Computed values

We ran rev-vdW-DF2 on the band of the Si-O stretch of OH bonded to Si and Zr (one mode per cell) at the reacting site after the step Zr-O-H* + Hf(NMe2)4 → Zr-O-Hf(NMe2)3* + HNMe2 (earlier: ZrCl4 binds at O-H and loses Cl as HCl, then H2O replaces the grafted group's Cl with OH, releasing HCl (three times)) on α-cristobalite SiO2(101) surface with 4.9 single silanol groups per nm² (1.6 nm² per periodic cell) (remark: not checked against measurements; the product may have lower forms) and found that its IR intensity per cell with the field normal to the surface is 19 km/mol.